{"formula": "elementary step cyclo[C(CC)CHCHCHCHCH]* → cyclo[C(CC)CCHCHCHCH]* + H* on the Ru(10-15) surface", "xc": "optB88-vdW//rev-vdW-DF2", "remark": "not checked against measurements", "reaction energy (each species adsorbed separately) [eV]": 0.05}